Relaxed structures from a DFT study of interstitial B near the interface of amorphous Al2O3 on amorphous InGaZn4O7

They can include metastable forms and reference structures, such as a clean host or a free molecule. Learned potentials proposed many of the starting structures, and made any amorphous part.

A periodic cell (Al52BGa11In11O155Zn44, charge +3), relaxed in r2SCAN:
274
Lattice="11 0 0 0 11 0 0 0 25.5228" pbc="T T T"
Al 3.656 1.368 0.035
Zn 3.583 4.391 0.068
Zn 0.582 1.34 0.201
O 5.543 3.913 0.186
O 8.588 7.75 0.181
Al 10.713 4.577 0.371
Zn 2.269 6.99 0.41
Zn 5.117 8.651 0.394
Ga 6.668 0.499 0.53
Zn 10.536 7.905 0.464
O 7.023 9.728 0.592
In 7.584 5.812 0.684
O 3.238 8.859 0.801
Zn 8.635 2.321 1.415
O 3.007 5.598 1.448
O 6.029 7.196 1.429
O 3.961 1.899 1.696
O 10.437 1.564 1.816
O 6.888 1.367 2.135
O 7.772 3.979 2.077
O 0.901 7.602 2.1
In 7.754 8.438 2.126
O 10.867 4.466 2.163
In 5.723 3.194 2.275
Zn 4.487 6.51 2.376
Zn 1.37 5.692 2.583
O 8.71 6.592 2.576
Zn 2.401 8.886 2.628
Zn 10.692 10.879 2.716
O 9.555 9.339 2.945
Ga 3.068 0.956 3.021
O 1.678 10.681 2.987
Zn 0.34 2.762 3.17
O 4.896 4.871 3.324
Zn 10.499 7.66 3.512
In 8.956 4.808 3.643
O 3.817 7.891 3.625
O 6.965 9.568 3.663
Zn 6.321 0.593 3.836
O 2.16 2.395 3.835
O 4.402 10.966 3.802
O 5.452 2.485 4.396
O 1.968 5.453 4.446
Zn 5.269 8.951 4.44
In 3.448 3.835 4.632
Ga 8.675 10.002 4.59
O 10.308 0.16 4.742
O 10.208 3.354 4.722
Zn 5.745 5.774 4.828
O 0.976 8.398 4.833
O 9.97 6.321 5.036
Zn 1.111 10.355 4.99
Zn 2.642 7.274 5.077
O 7.569 5.02 5.274
O 7.676 0.41 5.351
O 6.371 7.398 5.573
Zn 4.306 0.542 5.668
In 0.39 4.834 5.73
Zn 9.408 1.558 5.84
O 8.955 8.653 5.822
Ga 8.155 6.875 5.885
In 6.436 3.263 6.142
O 4.644 4.67 6.082
O 2.436 0.195 6.153
O 5.004 9.748 6.214
O 1.836 3.541 6.623
In 10.815 8.007 6.563
Zn 1.439 1.642 6.787
O 3.293 7.663 6.844
Zn 6.64 10.733 6.873
O 5.414 1.43 7.057
O 8.18 2.451 7.092
Zn 5.358 8.112 7.229
O 0.581 6.176 7.405
Zn 2.875 9.566 7.355
O 10.703 1.415 7.52
O 8.673 6.864 7.725
O 0.892 9.317 7.69
Zn 4.627 5.086 7.966
O 6.201 3.997 8.214
Zn 2.327 6.809 8.24
Zn 9.68 2.836 8.401
O 6.725 9.542 8.399
Zn 4.185 1.134 8.525
Ga 1.953 3.757 8.472
O 5.544 6.724 8.556
Zn 0.103 10.816 8.57
Zn 6.901 2.237 8.651
Zn 7.239 5.638 8.706
Zn 10.2 5.773 8.805
O 2.573 2.095 8.958
O 3.822 10.257 8.963
O 3.058 5.057 9.12
O 8.765 4.501 9.155
In 8.309 8.435 9.167
O 0.311 3.922 9.263
O 9.483 10.119 9.572
O 5.643 1.358 9.902
O 8.53 2.048 10.005
O 2.443 7.551 9.976
Zn 5.631 10.163 10.006
O 10.336 7.125 10.214
O 1.112 10.925 10.278
Zn 5.501 7.262 10.403
O 7.493 7.014 10.474
Ga 8.474 0.327 10.626
In 2.801 9.556 10.703
Ga 8.347 3.768 10.799
In 2.123 1.644 10.963
Ga 0.98 7.203 10.989
Zn 3.38 5.188 11.122
Zn 0.242 4.234 11.155
O 7.125 10.323 11.244
O 4.722 8.816 11.291
Zn 10.682 9.867 11.253
Ga 5.419 2.416 11.35
O 6.638 3.811 11.411
O 3.752 3.242 11.632
O 9.504 4.826 11.778
Zn 8.958 6.902 11.805
O 3.362 0.296 11.935
O 1.425 5.618 11.948
O 4.883 6.102 11.959
O 1.165 8.745 11.984
O 9.614 0.316 12.083
O 0.676 2.597 12.167
O 9.345 8.683 12.558
Zn 6.436 5.271 12.717
Ga 10.145 1.765 12.962
Zn 4.799 7.833 12.979
Zn 7.723 9.662 12.953
O 5.674 1.525 13.064
O 8.616 2.761 13.292
Al 4.109 0.619 13.468
Zn 4.183 3.576 13.626
Zn 10.997 8.677 13.569
Zn 9.243 4.654 13.719
O 7.944 6.1 13.665
Al 1.12 5.553 13.771
O 10.833 6.786 14.009
Ga 7.058 2.241 14.148
O 2.866 4.977 14.065
O 6.402 8.393 14.071
Zn 1.519 2.499 14.195
O 3.26 7.433 14.195
O 3.309 1.946 14.287
O 6.112 3.968 14.301
O 0.054 1.285 14.448
O 0.082 4.172 14.392
O 4.209 10.073 14.421
O 7.217 10.76 14.574
O 1.257 9.658 14.748
B 3.004 6.202 14.932
Al 7.525 7.278 14.957
Al 2.877 8.972 15.032
Al 5.828 9.811 15.24
O 1.627 6.226 15.541
Al 0.319 10.966 15.534
Al 10.92 6.976 15.811
O 7.784 1.903 15.871
O 9.031 7.751 15.89
Al 8.096 0.193 16.039
Al 6.159 4.651 15.996
O 3.924 5.821 15.983
O 9.675 10.402 15.952
O 6.509 6.394 16.105
Al 0.06 4.031 16.187
O 1.732 3.286 16.268
O 4.835 3.393 16.423
Al 3.259 4.189 16.502
O 5.434 0.208 16.582
O 10.31 5.57 16.685
O 3.148 8.444 16.683
O 6.428 8.909 16.669
O 7.681 4.268 16.851
O 0.999 0.551 16.956
O 0.299 8.314 16.988
Al 9.652 8.989 17.027
O 10.064 3.041 17.182
Al 5.038 1.794 17.27
Al 8.159 2.641 17.498
Al 1.689 1.964 17.559
Al 8.803 5.399 17.63
Al 3.503 6.576 17.608
Al 6.419 7.439 17.758
O 7.782 10.931 17.776
O 3.387 1.576 17.939
Al 1.839 8.717 17.88
Al 6.126 10.229 18.009
O 3.042 4.822 18.083
O 6.391 2.437 18.27
O 5.062 6.491 18.438
O 7.842 6.616 18.458
O 2.335 7.249 18.676
O 9.527 9.446 18.715
O 1.198 2.929 18.943
O 2.22 10.11 18.854
O 8.988 1.887 18.951
O 5.912 8.79 19.046
Al 10.341 3.092 19.121
O 9.232 4.566 19.155
Al 9.006 0.15 19.264
O 5.171 0.212 19.316
Al 3.389 0.372 19.29
Al 2.568 4.202 19.683
Al 5.873 3.131 19.789
O 4.059 3.121 20.125
O 6.533 4.745 20.083
O 1.123 5.318 20.104
Al 5.227 5.937 20.133
Al 10.021 8.536 20.116
Al 8.214 5.633 20.198
O 0.745 8.454 20.168
O 10.719 0.277 20.291
Al 1.984 7 20.393
O 9.306 7.037 20.466
Al 1.217 10.184 20.474
Al 5.045 8.65 20.597
O 7.818 10.844 20.57
O 3.595 5.588 20.657
O 2.507 0.445 20.824
Al 6.175 0.366 20.919
O 10.58 3.035 20.948
O 3.316 8.345 20.993
O 6.013 2.098 21.197
O 5.886 7.18 21.2
Al 0.558 4.397 21.468
Al 10.784 1.445 21.708
O 9.558 9.208 21.684
O 5.319 10.004 21.651
Al 4.356 2.632 21.883
O 2.211 3.797 21.994
O 8.427 5.555 22.047
O 1.849 6.658 22.172
Al 9.054 7.309 22.224
Al 8.451 10.503 22.262
O 0.982 10.101 22.393
O 9.268 1.153 22.55
Al 3.313 5.352 22.542
Al 2.398 0.342 22.622
O 4.029 1.151 22.781
O 4.754 4.109 22.817
Al 3.001 8.086 22.784
O 1.117 1.648 22.947
O 6.869 0.326 22.983
O 10.803 4.815 23.01
O 7.658 7.96 23.018
Al 6.004 7.236 23.115
O 4.241 6.841 23.168
O 10.469 7.505 23.295
O 7.57 3.393 23.414
Al 8.97 4.59 23.387
Al 10.65 9.325 23.418
Al 5.103 10.562 23.406
O 3.292 9.854 23.501
Al 7.919 1.675 23.568
Al 0.846 6.367 23.701
Al 1.681 3.28 23.78
O 8.996 9.965 23.928
Al 6.065 4.234 24.026
O 2.3 5.088 24.088
O 5.777 8.879 24.102
O 6.58 5.892 24.215
O 1.969 7.874 24.258
Al 7.735 8.897 24.578
O 3.086 2.753 24.723
Al 2.151 9.583 25.037
O 5.08 0.418 25.095
O 0.451 3.172 25.128
O 0.328 9.548 25.126
O 9.097 4.719 25.164
O 8.029 1.478 25.289
O 2.208 0.344 25.485
O 0.369 6.148 25.457

A periodic cell (Al52BGa11In11O155Zn44, charge +1), relaxed in r2SCAN:
274
Lattice="11 0 0 0 11 0 0 0 25.5228" pbc="T T T"
Zn 3.578 4.404 0.056
Zn 0.569 1.342 0.186
O 5.526 3.906 0.155
O 8.579 7.763 0.173
Al 10.694 4.584 0.35
Zn 2.256 6.976 0.38
Zn 5.095 8.644 0.374
Ga 6.656 0.5 0.505
Zn 10.521 7.901 0.474
O 7.024 9.733 0.586
In 7.558 5.811 0.673
O 3.213 8.855 0.785
Zn 8.62 2.306 1.411
O 2.979 5.6 1.442
O 5.985 7.211 1.413
O 3.96 1.872 1.66
O 10.416 1.539 1.787
O 7.741 3.954 2.043
O 6.873 1.348 2.116
O 10.843 4.46 2.135
O 0.862 7.604 2.114
In 7.726 8.431 2.133
In 5.699 3.179 2.258
Zn 4.463 6.503 2.378
O 8.609 6.551 2.525
Zn 1.337 5.687 2.582
Zn 2.383 8.874 2.615
Zn 10.648 10.868 2.716
Ga 3.048 0.948 2.983
O 9.528 9.311 2.985
O 1.65 10.67 2.954
Zn 0.3 2.757 3.158
O 4.866 4.85 3.301
In 8.911 4.796 3.619
Zn 10.519 7.674 3.57
O 3.779 7.878 3.632
O 6.943 9.551 3.693
Zn 6.3 0.578 3.814
O 2.132 2.386 3.773
O 4.367 10.94 3.779
O 5.431 2.443 4.37
Zn 5.22 8.955 4.439
O 1.907 5.466 4.457
In 3.375 3.836 4.625
Ga 8.659 9.993 4.63
O 10.284 0.155 4.75
O 10.149 3.333 4.692
Zn 5.737 5.764 4.793
O 0.967 8.436 4.896
Zn 1.113 10.408 4.949
O 9.897 6.346 4.999
Zn 2.614 7.263 5.102
O 7.662 0.433 5.342
O 7.538 4.997 5.265
Zn 4.256 0.57 5.633
O 6.352 7.382 5.601
In 0.31 4.832 5.746
Zn 9.406 1.591 5.844
Ga 8.148 6.858 5.898
O 8.915 8.677 5.93
O 4.632 4.663 6.022
In 6.421 3.23 6.099
O 2.4 0.196 6.173
O 4.931 9.743 6.221
O 1.771 3.522 6.61
In 10.816 8.111 6.634
Zn 6.589 10.743 6.812
Zn 1.405 1.62 6.915
O 3.289 7.65 6.879
O 5.379 1.417 7.042
O 8.184 2.487 7.121
Zn 5.332 8.064 7.22
Zn 2.913 9.58 7.318
O 0.466 6.224 7.409
O 10.632 1.364 7.582
O 8.539 6.773 7.786
Zn 4.551 5.051 7.889
O 0.963 9.264 7.895
O 6.119 3.96 8.159
Zn 2.2 6.803 8.211
O 6.674 9.555 8.345
Zn 4.145 1.258 8.505
Zn 9.665 2.839 8.478
Ga 1.906 3.787 8.471
Zn 7.161 5.524 8.643
Zn 0.026 10.78 8.626
Zn 6.939 2.275 8.658
O 5.538 6.699 8.655
O 2.459 2.057 8.896
Zn 10.15 5.74 8.854
O 2.997 5.125 8.977
O 3.845 10.271 9.008
In 8.171 8.381 9.141
O 0.264 3.941 9.298
O 8.669 4.497 9.294
O 9.377 10.061 9.667
Zn 5.649 10.402 9.794
O 5.636 1.457 9.893
O 2.634 7.523 10.017
O 8.467 2.02 10.127
Zn 4.55 6.935 10.228
O 10.512 6.996 10.319
O 1.012 10.941 10.362
Ga 8.362 0.273 10.697
In 2.72 9.607 10.657
O 7.48 7.343 10.839
In 2.111 1.635 10.969
Ga 8.294 3.747 10.956
Ga 1.161 7.08 11.086
Zn 0.237 4.279 11.218
Zn 10.632 9.761 11.261
O 6.906 10.328 11.304
Ga 5.392 2.469 11.398
O 3.657 3.063 11.494
O 6.532 3.943 11.463
O 3.5 0.21 11.781
O 9.495 4.841 11.846
O 4.55 8.399 11.773
Zn 9.11 6.877 11.851
O 1.237 8.719 11.92
O 0.607 2.574 12.106
Zn 6.552 8.533 12.051
O 9.457 0.249 12.211
Zn 3.257 4.739 12.223
O 1.465 5.574 12.187
O 4.636 6.137 12.278
B 4.137 7.421 12.681
O 9.575 8.659 12.672
Zn 6.412 5.311 12.883
Ga 10.144 1.768 12.953
O 5.643 1.605 13.138
O 8.58 2.755 13.216
Al 4.144 0.473 13.371
Zn 8.38 9.948 13.388
Zn 0.28 8.69 13.629
O 8.013 6.146 13.681
O 3.292 7.584 13.703
Zn 9.243 4.642 13.797
O 6.786 8.586 14.038
Al 1.285 5.479 14.106
O 3.161 1.576 14.233
Zn 1.524 2.563 14.236
O 2.75 4.354 14.175
O 0.245 6.908 14.25
Ga 7.121 2.269 14.252
Zn 4.376 3.071 14.279
O 0.082 1.249 14.394
O 6.193 4.01 14.405
O 10.985 4.186 14.443
O 4.403 10.02 14.37
O 7.335 10.992 14.641
O 1.47 9.743 14.75
Al 3.056 8.907 14.872
Al 7.702 7.351 14.978
Al 5.975 9.898 15.222
Al 0.458 0.006 15.527
O 7.925 2.029 15.943
O 9.162 7.886 15.868
O 9.767 10.46 15.923
O 1.425 5.64 16.006
O 4.275 5.696 16.002
Al 10.959 6.914 15.993
Al 8.25 0.337 16.133
Al 5.903 4.861 16.071
Al 3.001 4.402 16.206
O 6.725 6.512 16.155
O 1.66 3.139 16.258
O 4.617 3.254 16.252
Al 0.109 4.186 16.277
O 3.201 8.291 16.508
O 5.462 0.259 16.572
O 10.004 5.612 16.649
O 6.471 8.989 16.662
O 7.395 4.311 17.008
O 0.401 8.32 17.019
Al 9.782 9.067 17.022
O 0.943 0.514 17.056
Al 4.936 1.819 17.24
O 10.058 3.16 17.243
Al 3.596 6.495 17.479
Al 1.679 1.953 17.572
Al 8.073 2.753 17.593
Al 8.582 5.439 17.64
Al 6.443 7.521 17.765
Al 1.993 8.678 17.788
O 7.829 10.965 17.798
O 3.352 1.513 17.981
O 3.079 4.768 17.965
Al 6.152 10.294 17.995
O 6.285 2.426 18.276
O 5.103 6.533 18.427
O 7.797 6.693 18.581
O 2.463 7.23 18.619
O 9.568 9.46 18.715
O 2.307 10.035 18.831
O 1.193 2.942 18.949
O 8.963 1.919 18.975
O 5.922 8.844 19.028
Al 10.314 3.151 19.095
O 9.12 4.574 19.153
O 5.185 0.209 19.337
Al 9.034 0.174 19.278
Al 3.41 0.333 19.295
Al 2.558 4.2 19.539
Al 5.802 3.145 19.789
O 4.002 3.127 20.123
O 6.49 4.744 20.108
O 1.145 5.319 20.05
Al 5.222 5.966 20.103
Al 10.052 8.508 20.1
Al 8.177 5.666 20.216
O 0.775 8.423 20.159
O 10.739 0.281 20.282
Al 2.045 6.985 20.334
Al 1.236 10.148 20.443
O 9.376 6.999 20.49
O 3.591 5.604 20.625
Al 5.054 8.674 20.572
O 7.824 10.861 20.567
O 2.505 0.406 20.811
Al 6.178 0.386 20.92
O 10.572 3.071 20.932
O 3.331 8.354 20.977
O 5.963 2.111 21.2
O 5.891 7.204 21.183
Al 0.587 4.417 21.435
O 5.322 10.015 21.647
Al 10.78 1.474 21.675
O 9.557 9.206 21.658
Al 4.294 2.648 21.874
O 2.207 3.8 22.023
O 8.378 5.589 22.062
O 1.848 6.652 22.137
Al 9.056 7.324 22.22
Al 8.457 10.508 22.246
O 0.986 10.075 22.386
O 9.269 1.165 22.529
Al 3.305 5.359 22.518
Al 2.378 0.331 22.61
O 3.993 1.16 22.782
O 4.735 4.117 22.807
Al 2.991 8.088 22.755
O 1.104 1.645 22.92
O 6.869 0.337 22.966
O 10.797 4.84 22.97
O 7.654 7.981 23.007
O 4.236 6.85 23.146
Al 6 7.249 23.095
O 10.463 7.514 23.295
O 7.566 3.404 23.391
Al 8.968 4.603 23.361
Al 10.652 9.326 23.412
Al 5.092 10.562 23.39
Al 7.916 1.687 23.546
O 3.291 9.848 23.486
Al 0.84 6.374 23.675
Al 1.666 3.29 23.768
O 8.999 9.974 23.912
Al 6.055 4.244 24.001
O 2.294 5.111 24.085
O 5.772 8.887 24.093
O 6.554 5.906 24.207
O 1.96 7.875 24.23
Al 7.734 8.907 24.573
O 3.058 2.766 24.723
Al 2.139 9.579 25.016
O 5.072 0.416 25.068
O 0.421 3.175 25.096
O 9.087 4.74 25.134
O 0.32 9.541 25.122
O 8.015 1.484 25.266
O 2.196 0.346 25.437
O 0.36 6.155 25.439
Al 3.644 1.368 25.518

A periodic cell (Al52BGa11In11O155Zn44, charge +1), relaxed in r2SCAN:
274
Lattice="11 0 0 0 11 0 0 0 25.5228" pbc="T T T"
Al 3.652 1.369 0.019
Zn 3.595 4.405 0.052
Zn 0.571 1.339 0.177
O 5.539 3.909 0.167
O 8.585 7.775 0.18
Al 10.706 4.591 0.341
Zn 2.304 6.949 0.319
Zn 10.54 7.913 0.437
Zn 5.104 8.654 0.362
Ga 6.672 0.518 0.507
O 7.034 9.751 0.584
In 7.579 5.835 0.657
O 3.223 8.844 0.782
Zn 8.625 2.329 1.414
O 2.986 5.607 1.442
O 6.001 7.215 1.421
O 3.968 1.876 1.686
O 10.419 1.551 1.8
O 7.746 3.988 2.047
O 6.886 1.362 2.125
O 10.844 4.475 2.129
O 0.839 7.615 2.103
In 7.72 8.455 2.123
In 5.705 3.192 2.265
Zn 4.463 6.522 2.372
Zn 1.332 5.717 2.551
O 8.658 6.593 2.552
Zn 2.354 8.875 2.588
Zn 10.64 10.887 2.743
Ga 3.032 0.947 2.991
O 9.502 9.342 2.987
O 1.637 10.668 2.987
Zn 0.287 2.782 3.148
O 4.841 4.864 3.301
Zn 10.44 7.644 3.511
In 8.873 4.819 3.642
O 3.763 7.893 3.619
O 6.914 9.557 3.685
Zn 6.273 0.606 3.829
O 2.119 2.399 3.759
O 4.351 10.969 3.813
O 5.476 2.483 4.359
O 1.883 5.462 4.437
Zn 5.222 8.929 4.462
In 3.355 3.837 4.607
Ga 8.62 9.988 4.627
O 10.116 3.349 4.675
O 10.258 0.148 4.774
Zn 5.684 5.75 4.818
O 0.891 8.391 4.851
O 9.858 6.33 5.031
Zn 1.065 10.345 4.984
Zn 2.571 7.284 5.062
O 7.499 5.006 5.282
O 7.641 0.429 5.351
O 6.282 7.365 5.619
Zn 4.212 0.5 5.68
In 0.284 4.824 5.713
Zn 9.358 1.553 5.892
O 8.843 8.647 5.9
O 4.577 4.636 6.034
Ga 8.061 6.836 5.962
O 2.359 0.148 6.186
In 6.376 3.236 6.153
O 4.957 9.728 6.227
O 1.67 3.46 6.553
In 10.724 8.03 6.575
O 3.207 7.684 6.833
Zn 6.573 10.77 6.839
Zn 1.355 1.557 6.92
O 5.316 1.429 7.024
O 8.136 2.476 7.145
Zn 5.267 8.089 7.27
O 0.369 6.168 7.383
Zn 2.799 9.556 7.405
O 10.582 1.358 7.591
O 0.813 9.297 7.745
O 8.496 6.801 7.828
Zn 4.537 5.089 7.91
Zn 2.111 6.78 8.13
O 6.101 4.017 8.186
Ga 1.816 3.725 8.414
O 6.683 9.6 8.362
Zn 4.141 1.237 8.54
Zn 9.612 2.815 8.524
Zn 10.989 10.772 8.649
Zn 6.926 2.369 8.749
O 5.439 6.754 8.678
O 2.879 5.095 8.82
O 2.424 2.025 8.858
Zn 7.064 5.611 8.933
Zn 10.062 5.707 8.895
O 3.819 10.265 9.009
In 8.137 8.407 9.198
O 0.195 3.912 9.265
O 8.587 4.458 9.348
O 9.371 10.055 9.66
O 5.634 1.432 9.907
O 2.474 7.578 9.853
Zn 5.613 10.35 9.85
O 8.442 1.973 10.144
Zn 4.333 6.694 10.292
O 10.483 6.993 10.288
O 1.038 10.888 10.327
Ga 8.328 0.224 10.719
In 2.771 9.533 10.729
O 7.514 7.203 10.766
In 2.118 1.577 10.969
Ga 8.316 3.683 11.053
Ga 1.144 7.064 11.058
Zn 0.277 4.252 11.216
Zn 10.642 9.745 11.265
O 6.941 10.142 11.271
Ga 5.359 2.464 11.413
O 3.61 3.022 11.506
O 6.535 3.913 11.475
Zn 3.434 4.932 11.582
O 4.422 8.343 11.688
O 3.521 0.187 11.789
O 9.538 4.813 11.837
Zn 9.14 6.849 11.878
O 1.217 8.695 11.902
O 0.571 2.511 12.016
O 1.488 5.54 12.112
Zn 6.481 8.255 12.088
O 9.446 0.228 12.208
O 9.601 8.643 12.64
Ga 10.159 1.743 12.948
Zn 6.456 5.262 12.93
B 4.246 7.525 12.857
O 5.656 1.584 13.105
O 5.33 6.753 13.118
O 8.594 2.741 13.168
Zn 8.351 9.919 13.344
Al 4.164 0.472 13.385
Zn 0.308 8.669 13.628
O 8.13 6.141 13.689
O 3.158 7.639 13.668
Zn 9.339 4.652 13.807
Al 1.406 5.497 14.043
O 6.943 8.673 14.068
O 3.193 1.583 14.24
Zn 1.575 2.603 14.234
Zn 4.368 3.152 14.185
O 2.811 4.368 14.207
O 0.281 6.879 14.217
Ga 7.149 2.221 14.251
O 0.125 1.267 14.377
O 6.26 3.958 14.418
O 0.075 4.176 14.412
O 4.44 9.998 14.36
O 7.347 0.081 14.629
O 1.473 9.755 14.757
Al 3.055 8.912 14.882
Al 7.767 7.347 14.963
Al 6.019 9.917 15.212
Al 0.481 0.029 15.523
O 8.008 2.057 15.944
O 9.217 7.891 15.865
O 9.794 10.472 15.919
O 1.46 5.661 16.005
O 4.33 5.718 16.02
Al 0 6.904 15.964
Al 8.289 0.36 16.128
Al 5.937 4.859 16.051
O 4.642 3.267 16.217
Al 3.043 4.418 16.17
O 6.806 6.509 16.163
O 1.697 3.152 16.267
Al 0.162 4.2 16.254
O 3.232 8.31 16.52
O 5.483 0.273 16.563
O 10.015 5.603 16.597
O 6.476 9.002 16.665
O 7.406 4.311 17.029
O 0.436 8.309 17.019
Al 9.83 9.072 17.011
O 0.959 0.526 17.06
Al 4.949 1.841 17.202
O 10.127 3.171 17.244
Al 3.627 6.5 17.479
Al 1.698 1.969 17.566
Al 8.1 2.763 17.594
Al 8.596 5.461 17.603
Al 6.476 7.532 17.759
Al 2.019 8.677 17.785
O 7.849 10.98 17.792
O 3.375 1.525 17.971
O 3.116 4.774 17.956
Al 6.17 10.303 17.981
O 6.297 2.419 18.27
O 5.127 6.567 18.442
O 7.826 6.703 18.587
O 2.494 7.236 18.626
O 9.598 9.472 18.708
O 2.317 10.039 18.831
O 8.993 1.933 18.972
O 1.23 2.94 18.969
O 5.977 8.861 19.041
Al 10.347 3.169 19.078
O 9.154 4.592 19.131
O 5.192 0.202 19.333
Al 9.052 0.185 19.263
Al 3.422 0.343 19.276
Al 2.579 4.201 19.514
Al 5.818 3.152 19.774
O 4.02 3.139 20.128
O 6.511 4.749 20.108
O 1.175 5.322 20.052
Al 5.246 5.976 20.103
Al 10.072 8.517 20.093
Al 8.206 5.673 20.192
O 0.794 8.427 20.171
O 10.757 0.285 20.288
Al 2.07 6.989 20.331
Al 1.257 10.155 20.43
O 9.404 7.006 20.493
O 3.618 5.615 20.639
Al 5.082 8.687 20.566
O 7.846 10.883 20.567
O 2.526 0.416 20.804
Al 6.188 0.391 20.884
O 10.588 3.082 20.932
O 3.357 8.368 20.983
O 5.982 2.112 21.192
O 5.905 7.213 21.195
Al 0.612 4.42 21.43
Al 10.797 1.484 21.668
O 9.57 9.215 21.66
O 5.352 10.028 21.652
Al 4.32 2.653 21.868
O 2.222 3.807 22.046
O 8.392 5.594 22.055
O 1.867 6.658 22.14
Al 9.068 7.331 22.214
Al 8.472 10.526 22.242
O 1.012 10.076 22.384
O 9.291 1.178 22.538
Al 3.323 5.366 22.517
Al 2.399 0.337 22.594
Al 3.008 8.101 22.749
O 4.01 1.172 22.788
O 4.748 4.117 22.823
O 1.121 1.643 22.928
O 6.891 0.346 22.994
O 10.817 4.848 22.97
O 7.671 7.977 23.018
Al 6.012 7.257 23.091
O 4.246 6.861 23.164
Al 8.986 4.609 23.349
O 10.47 7.523 23.301
O 7.583 3.412 23.401
Al 10.665 9.337 23.393
Al 5.114 10.586 23.386
O 3.308 9.866 23.499
Al 7.938 1.696 23.553
Al 0.847 6.38 23.661
Al 1.679 3.289 23.77
O 9.015 9.983 23.911
Al 6.071 4.247 24.006
O 2.316 5.124 24.101
O 5.79 8.899 24.095
O 6.559 5.912 24.219
O 1.964 7.893 24.221
Al 7.745 8.922 24.564
O 3.057 2.763 24.747
Al 2.151 9.589 25.014
O 5.082 0.43 25.083
O 0.425 3.175 25.098
O 9.098 4.753 25.13
O 0.33 9.562 25.113
O 8.037 1.502 25.278
O 0.377 6.16 25.433
O 2.207 0.342 25.5
